DFT results

According to r2SCAN meta-GGA, BaGaSnSb3 (space group P21/m) has a density of states within about 0.4 eV of the Fermi level of 0.181 states/eV per atom.
According to DFT-LDA, In incorporated on the Ta sublattice in Ba2TaRuO6 (space group Fm-3m) (1 out of 4) has a density of states within about 0.4 eV of the Fermi level of 0.393 states/eV per atom, a spin polarisation near the Fermi level of -33.92 %, a net spin moment of the cell of 5.158 μB and a largest spin moment on one atom of 0.961 μB.
At the DFT (PBEsol) level, Ti2ZnSn (space group P4/mmm) shows a density of states within about 0.4 eV of the Fermi level of 0.796 states/eV per atom.
According to AM05+SOC, Bi incorporated on the Se sublattice in USiSe (space group I4/mmm) (25% Bi doping) has a density of states within about 0.4 eV of the Fermi level of 1.526 states/eV per atom, a net spin moment of the cell of 3.967 μB, a largest spin moment on one atom of 1.131 μB and a largest orbital moment on one atom, in size of 1.748 μB.
At the DFT-LDA level, VAu3 (space group Pm-3m) (remark: doubtful) shows a density of states within about 0.4 eV of the Fermi level of 1.092 states/eV per atom.
According to DFT (PBEsol), Ru substituting for Ir (12-fold site) in Ir3Ge (space group I4/mcm) (16.7% Ru) has a density of states within about 0.4 eV of the Fermi level of 0.862 states/eV per atom.
At the r2SCAN meta-GGA level, a neutral Co-on-Se antisite defect in Ti6CoSe2 (space group P31m) (supercell of 27 atoms) shows a density of states within about 0.4 eV of the Fermi level of 0.897 states/eV per atom.
According to SG4, Hf3PtAl3Ge2 (space group P31m) has a density of states within about 0.4 eV of the Fermi level of 0.613 states/eV per atom.
At the DFT (PBEsol) level, Ni substituting for Al (11-fold site) in Fe5Al8 (space group I-43m) (1 in 16) shows a density of states within about 0.4 eV of the Fermi level of 0.586 states/eV per atom, a spin polarisation near the Fermi level of -37.04 %, a net spin moment of the cell of 15.4 μB and a largest spin moment on one atom of 2.068 μB.
At the AM05 level, S incorporated on the C sublattice in rock-salt zirconium monocarbide (1 out of 16) shows a density of states within about 0.4 eV of the Fermi level of 0.204 states/eV per atom.
According to HSE06 hybrid DFT, Mg4RhNi (space group P4/mmm) has a density of states within about 0.4 eV of the Fermi level of 0.324 states/eV per atom.
At the DFT (PBEsol) level, Ga substituting for Zn in Fe3ZnC (space group Pm-3m) (1 in 8) shows a density of states within about 0.4 eV of the Fermi level of 0.841 states/eV per atom, a spin polarisation near the Fermi level of -44.33 %, a net spin moment of the cell of 31.11 μB and a largest spin moment on one atom of 1.341 μB.
According to mTASK, trilayer nickelate La438 has a density of states within about 0.4 eV of the Fermi level of 0.219 states/eV per atom.
At the SG4 level, Sr4PtAg (space group P4/mmm) shows a density of states within about 0.4 eV of the Fermi level of 0.632 states/eV per atom.
At the DFT (PBEsol) level, Sr6Y3CdAg5 (space group Pmc2_1) (intermediate defect pair) shows a density of states within about 0.4 eV of the Fermi level of 0.925 states/eV per atom.
According to optB88-vdW, a neutral Ga-on-Pt antisite defect (4-fold site) in Ca2Pt3CuGa4 (space group P-4m2) (supercell of 30 atoms) has a density of states within about 0.4 eV of the Fermi level of 0.453 states/eV per atom.
According to r2SCAN meta-GGA, a neutral Sc-on-S antisite in ScZrS (space group P4/nmm) (24-atom cell) has a density of states within about 0.4 eV of the Fermi level of 0.757 states/eV per atom.
At the r2SCAN+rVV10 level, ordered Hf0.5Ti0.5S0.25Se1.75 (space group P3m1) shows a density of states within about 0.4 eV of the Fermi level of 0.186 states/eV per atom.
According to TM, a neutral H interstitial in Ca2RhN2 (space group I4/mmm) (supercell of 25 atoms) has a density of states within about 0.4 eV of the Fermi level of 0.634 states/eV per atom.
At the DFT (PBEsol) level, Nb4Co6GaGe (space group P-6m2) shows a density of states within about 0.4 eV of the Fermi level of 1.214 states/eV per atom.
According to HSE06 hybrid DFT, TiV14W12 (space group I4/mmm) has a density of states within about 0.4 eV of the Fermi level of 0.867 states/eV per atom.
At the DFT (PBEsol) level, Sn incorporated on the Si sublattice in Ir2Ni4GaSi (space group P-4m2) (1 out of 4) shows a density of states within about 0.4 eV of the Fermi level of 1.068 states/eV per atom, a spin polarisation near the Fermi level of -17.45 %, a net spin moment of the cell of 5.412 μB and a largest spin moment on one atom of 0.455 μB.
At the HSE06 hybrid DFT level, the neutral Zr vacancy in ordered Zr0.5Ti1.5Ge (space group I4mm) (supercell of 30 atoms) shows a density of states within about 0.4 eV of the Fermi level of 0.814 states/eV per atom.
At the OFR2 level, Pd incorporated on the Pt sublattice in Mg4IrPtAl2 (space group P-6m2) (1 out of 4) shows a density of states within about 0.4 eV of the Fermi level of 0.458 states/eV per atom.
According to DFT-LDA, V6GeSb (space group Pm-3) has a density of states within about 0.4 eV of the Fermi level of 1.204 states/eV per atom.
At the MS-PBEl level, Ge incorporated on the Ni sublattice in LaNiO3 (space group R-3c) (1 out of 8) shows a density of states within about 0.4 eV of the Fermi level of 0.243 states/eV per atom.
According to DFT-LDA, TaFePd14 (space group P4/mmm) has a density of states within about 0.4 eV of the Fermi level of 1.024 states/eV per atom, a spin polarisation near the Fermi level of -10.41 % and a largest spin moment on one atom of 3.172 μB.
According to HSE06 hybrid DFT, HgSnBi2 (space group Fm-3m) has a density of states within about 0.4 eV of the Fermi level of 0.573 states/eV per atom.
At the r2SCAN meta-GGA level, a neutral Ga-on-Pd antisite in PdNi3Ga3Al (space group R3) (32-atom cell) shows a density of states within about 0.4 eV of the Fermi level of 0.227 states/eV per atom.
At the EV93 level, Na incorporated on the Ca sublattice in CaYNi2As2 (space group P-3m1) (1 out of 4) shows a density of states within about 0.4 eV of the Fermi level of 0.581 states/eV per atom.
At the DFT-LDA level, Sb incorporated on the Sn sublattice in SnGeSe3 (space group P-31m) (1 out of 6) (remark: doubtful: the cells may differ in a second way, such as a distortion that only some of them made, so their differences needn't come from the stated change) shows a density of states within about 0.4 eV of the Fermi level of 0.315 states/eV per atom.
At the HSE06 hybrid DFT level, TaPt4Zn3 (space group P4/mmm) shows a density of states within about 0.4 eV of the Fermi level of 0.276 states/eV per atom, a shear modulus (Hill average) of 88.08 GPa, a Young's modulus (Hill average) of 230.4 GPa, an elastic constant C11 of 369.5 GPa, an elastic constant C12 of 98.43 GPa and an elastic constant C13 of 152.5 GPa.